When HfSnO3 (space group R-3, no. 148) is calculated with r2SCAN+rVV10, the O 2p orbital occupancy per atom is 5.0 and the occupied O 2p band center relative to the valence band maximum is -3.95 eV.

We ran r2SCAN on La3RhAl3Si2 (space group P-62m, no. 189) and found that its CIE 1976 lightness is 78, its color coordinate a* is -2, its b* value is 2 and its CIELAB chroma is 2.